First-principles data

- monoclinic TaNb₁₀ (space group C2/m): DFT-r2SCAN lattice constant a 16.80 Å, lattice parameter b 3.296 Å, c-axis length 7.408 Å, mass per unit volume 9.321 g/cm^3, average nearest-neighbor distance 2.847 Å, angle between the a and c axes of the conventional cell 105.5 degrees
- FePt3 (space group I4/mmm), -0.75% biaxial strain in the (001) plane: DFT-PBEsol lattice constant a 3.827 Å, c-axis length 7.773 Å, mass per unit volume 18.70 g/cm^3, average nearest-neighbor distance 2.706 Å, minimum first-shell distance around Pt 2.706 Å, longest center-to-vertex distance in the Pt coordination polyhedron 2.727 Å [measured: unstrained FePt3 (isoferroplatinum, Pm-3m): density = 18.42 g/cm³ (calculated from X-ray cell)]
- monoclinic Ag₂InAsS₄ (space group C2): DFT-r2SCAN lattice constant a 8.327 Å, lattice parameter b 11.32 Å, c-axis length 5.889 Å, mass per unit volume 4.514 g/cm^3, average nearest-neighbor distance 2.500 Å
- tetragonal ordered Ba₀.₅Sr₀.₅Se₀.₇₅Te₀.₂₅ (space group I4/mmm): DFT-HSE06 lattice constant a 6.616 Å, c-axis length 13.06 Å, mass per unit volume 4.731 g/cm^3, average nearest-neighbor distance 3.228 Å, minimum first-shell distance around Ba 3.265 Å, longest center-to-vertex distance in the Ba coordination polyhedron 3.308 Å
- trigonal CaAg₂C₂O₆ (space group P-3): r2SCAN+rVV10 lattice constant a 5.333 Å, c-axis length 5.795 Å, mass per unit volume 4.372 g/cm^3, average nearest-neighbor distance 1.570 Å
- spinel cadmium aluminate (space group Fd-3m), 4 GPa: DFT-HSE06 lattice constant a 8.329 Å, mass per unit volume 5.297 g/cm^3, average nearest-neighbor distance 1.952 Å
- orthorhombic YNi₂B₂ (space group Fddd), uniaxial [001] strain of +2%: DFT-r2SCAN lattice constant a 5.744 Å, lattice parameter b 9.017 Å, c-axis length 9.478 Å, mass per unit volume 6.168 g/cm^3, average nearest-neighbor distance 2.121 Å, minimum first-shell distance around Y 2.841 Å
- monoclinic Pd₂CoSn₄ (space group C2/m), (001) plane strained biaxially by +3%: DFT-r2SCAN lattice constant a 13.57 Å, lattice parameter b 3.790 Å, c-axis length 6.340 Å, mass per unit volume 8.658 g/cm^3, average nearest-neighbor distance 2.603 Å, minimum first-shell distance around Pd 2.717 Å
- tetragonal CaYSe₂ (space group P4/mmm): DFT-r2SCAN lattice constant a 4.117 Å, c-axis length 5.829 Å, mass per unit volume 4.822 g/cm^3, average nearest-neighbor distance 2.911 Å
- InGaO3 (space group P61), -3% uniaxial strain along [0001]: DFT-HSE06 lattice constant a 6.115 Å, c-axis length 14.76 Å, mass per unit volume 4.848 g/cm^3, average nearest-neighbor distance 1.880 Å, minimum first-shell distance around O 1.818 Å, longest center-to-vertex distance in the O coordination polyhedron 1.887 Å
- tetragonal Hf₃FeIr₂ (space group P4/mmm), (001) plane strained biaxially by +2.4%: DFT-r2SCAN lattice constant a 3.302 Å, c-axis length 9.382 Å, mass per unit volume 15.84 g/cm^3, average nearest-neighbor distance 2.793 Å, minimum first-shell distance around Hf 2.778 Å, strain component in the direction normal to (001) -3.410 %
- VPt2SSe5 (space group P3m1): rev-vdW-DF2 lattice constant a 3.675 Å, c-axis length 15.68 Å, mass per unit volume 7.858 g/cm^3, average nearest-neighbor distance 2.502 Å